DFT results

* TiMo₃Se₇Te (P1), bismuth dopant on a selenium site (site 3 of 7), on 1 of 14 sublattice sites: r2SCAN+rVV10+SOC density of states N(E) averaged over approximately EF ± 0.4 eV 0.470 states/eV per atom